Computed values

gas-phase reaction CoBr2 + H2 → CoHBr + HBr | r2SCAN-D4//PBE0-D3(BJ) (remark: not checked against measurements; the saddle lies below the separated products; oxidative addition wasn't searched) | HTS − ΣH(separated reactants) at 298 K, one step: 140.0 kJ/mol
the gas-phase reaction SnH3(NEt2) → SnH2 + HNEt2 | ωB97M-V//PBE0-D3(BJ) (remark: not checked against measurements) | single-step enthalpy barrier at 298 K: 188.9 kJ/mol | one-step activation free energy at 298 K and 1 bar: 190 kJ/mol | one-step activation free energy at 500 K and 1 bar: 190 kJ/mol | one-step activation free energy at 700 K and 1 bar: 190 kJ/mol